DFT results

compound & space group & system & theory & remark & result \\
\hline
tetragonal Sc$_{2}$Ag$_{3}$ & No. 139 & - & DFT-r2SCAN & without LO-TO splitting & maximum zone-center phonon frequency (no LO-TO splitting) 225 cm⁻¹ \\
rhombohedral Ba$_{3}$Mg$_{3}$AsN$_{2}$H$_{3}$ & No. 146 & - & HISS & - & computed minimum direct energy gap 2.373 eV; polycrystalline shear modulus in the Voigt-Reuss-Hill approximation 28.93 GPa; polycrystalline Young's modulus (Hill) 71.53 GPa; elastic constant C$_{11}$ 100.8 GPa; elastic constant C$_{12}$ 38.06 GPa; elastic constant C$_{13}$ 27.57 GPa \\
trigonal In$_{4}$NAs$_{2}$Sb & No. 156 & - & DFT-PBEsol & - & lowest q = 0 optical phonon frequency ν$_{opt}$ (minus sign if imaginary) 25.92 cm⁻¹ \\
Ca2TlIO6 & R3 & - & MS-PBEl & - & computed bandgap 2.57 eV \\
tetragonal ordered Mg$_{0.5}$Zn$_{0.5}$O & No. 123 & at 10 GPa & DFT-r2SCAN & - & change in cell volume -4.897 % \\
trigonal LuAl$_{2}$Si$_{2}$ & No. 164 & +1.6% biaxial strain in the (0001) plane & DFT-PBEsol & - & electronic density of states near the Fermi level (within about 0.2 eV) 0.275 states/eV per atom; strain energy 4.492 meV per atom; average of the two in-plane principal stresses (tension taken as positive) 2.334 GPa \\
trigonal MnTe$_{2}$ & No. 164 & on the lattice of VTe2 & HISS & - & computed bandgap 0.00 eV \\
tetragonal NaGaVO$_{4}$ & No. 82 & - & MACE-MPA-0 (machine-learned potential) & without LO-TO splitting & maximum zone-center phonon frequency (no LO-TO splitting) 777 cm⁻¹ \\